Simulation summary

Within ωB97M-V//ωB97X-D3(BJ), gaseous ReO2(NH2) (name: amidodioxorhenium) is found to have an energy of the relaxed cation relative to the cation at the neutral geometry of -0.09 eV and an anion relaxation energy (E_relaxed − E_neutral geometry) of -0.68 eV. Within HSE06 ΔSCF, an In atom (bonded to 1 N at 2.12 Å and 5 O at 2.13 to 2.31 Å; bonded to the added N; 1.8 Å into the amorphous InGaZnO4 from the interface) at N on O's site with added H (charge 0; 0.6 Å into the amorphous InGaZnO4 from the interface) in a stack of atomistic model 2 of the all-amorphous SiO2-on-InGaZnO4 stack (remark: atoms' shifts narrowly missed their lab check; one small model of the interface) is found to have an In 3d chemical shift relative to the same atom in the absence of the defect of -0.11 eV. The reaction O-H* + Ru(acac)2(CO)2 → O-Ru(acac)(CO)2* + Hacac (Ru(acac)2(CO)2 = bis(acetylacetonato)dicarbonylruthenium) at a full inhibitor layer of bis(dimethylamino)dimethylsilane (bound by SiMe2(NMe2)2 + H* → SiC4H12N* + C2H7N; 2.1 per nm²), less one molecule per cell, on amorphous SiO2 with 4.1 OH per nm² (1.45 nm² cell, gas at 10 Pa) was studied in transition-state theory on HSE06-D3(BJ)//r2SCAN+rVV10 (remark: not checked against measurements; one patch of a glass that a learned potential made; the reference layer relaxed to a lower form; the slab has a lower form; with estimated vibrations), where its activation energy of the reaction from the adsorbed state, from the local Arrhenius slope at 250 °C equals 1.72 eV, its log10 of the first-order rate constant for reaction of the adsorbed species, in s⁻¹, at 250 °C equals -4.9, its log10 of the back-reaction rate constant in s⁻¹ at 250 °C equals 8.8, its Ea,des of the gaseous product at 250 °C (Arrhenius) equals 0.69 eV, its log10 of the rate coefficient for desorption of the gaseous product in s⁻¹ at 250 °C equals 12.2 and its base-10 logarithm of the reactive sticking coefficient, 250 °C equals -13.3. Within HSE06 ΔSCF on r2SCAN+rVV10 geometries, a C atom (in C2F3O2; bonded to 2 O and C, and to Si of the surface) of reacted CF3COOH (split into C2F3O2 (on Si) and H (on Si)) on clean Si(100)-p(2×2) with buckled dimers (coverage 0.85 per nm²) (remark: other products may be lower) is found to have a C 1s core-level binding energy (CLBE, from the surface's pre-adsorption vacuum level, aligned to one measured peak) of 292.18 eV. the net deposition reaction MoCl5 (g) + 5⁄4 N2H4 (g) -> Mo (s) + 5⁄4 N2 (g) + 5 HCl (g) was studied in CCSD(T) with measured sublimation enthalpies, where its ΔH(298 K) of reaction equals -2.24 eV. monoclinic (P21/c) ZrO2 with Y on 12.5% of the cation sites and compensating vacancies on 3.12% of the O sites, with the dopants filling adjacent cation planes in turn, normal to the polar phase's a axis (stress-free, Zr28Y4O62 cell) was studied in r2SCAN+rVV10, where its effective coordination number of Y equals 6.3, its average bond length of Y equals 2.254 angstrom, its effective coordination number of Zr equals 6.5, its average bond length of Zr equals 2.137 angstrom, its effective coordination number of O equals 3.4 and its average bond length of O equals 2.148 angstrom. a single Ru adatom at an A step (with a square microfacet), with Mg in every third site of its edge, of Ru(0001) was studied in transition-state theory on RPBE with PBEsol's prefactor (remark: the same calculation in r2SCAN+rVV10 missed its lab check on barriers; the adatom is metastable, as it's lower once it enters or rearranges the surface; the added element's arrangement is assumed), where its terrace hopping rate per path at 25 °C equals 0.015 s⁻¹, its terrace hopping rate per path at 100 °C equals 11 s⁻¹, its terrace hopping rate per path at 250 °C equals 22000 s⁻¹ and its terrace hopping rate per path at 400 °C equals 1.4e+06 s⁻¹. Within transition-state theory on r2SCAN+rVV10, the reaction Si2Cl6 → Si2Cl5* + Cl* on bare Cu(111) surface (0.88 nm² cell, gas at 10 Pa) (remark: this method missed its lab check on sticking probabilities; a lower, reacted state exists) is found to have a log10(r_net / s⁻¹) per site at 150 °C, competing reactions neglected of -1.0, a log10(r_net / s⁻¹) per site at 250 °C, competing reactions neglected of -0.9, a log10(r_net / s⁻¹) per site at 350 °C, competing reactions neglected of -0.8 and a log10(r_net / s⁻¹) per site at 450 °C, competing reactions neglected of -0.7.